Task: estimate the DFT-LDA result for Sm2YCdZn4 in R-3m.
Answer: length of lattice vector a 4.854 angstrom, lattice constant c 24.01 angstrom, ρ_calc 7.762 g cm⁻³, mean nearest-neighbour distance 2.951 angstrom, minimum first-shell coordination distance d_min of Y 2.990 angstrom and longest Y bond length in the first coordination shell 3.012 angstrom